DFT results

formula; case; method; remark; initial-state B 1s binding-energy shift from the perfect crystal (one atom 3.7 Å from the defect's centre) [eV]; initial-state B 1s binding-energy shift from the perfect crystal (one atom 3.9 Å from the defect's centre) [eV]
h-boron nitride; C–N complex (C_B–N_B), defect charge -1, lattice constants taken from experiment; r2SCAN meta-GGA; such values missed their lab check, which had only other elements; -1.33; -0.56